hexagonal AuCdSn₂ in #187 (uniaxial ε_[112̄0] = +2.4%, ε_⊥ = 0) was studied in SevenNet-l3i5 (machine-learned potential), where its energy relative to the unstrained structure equals 2.618 meV per atom and its longitudinal stress in uniaxial tension (+) or compression (−) equals 1.286 GPa.

trigonal In₂GaAlO₄ in #162 was studied in GGA-PBE, where its V/N equals 12.7 Å^3/atom.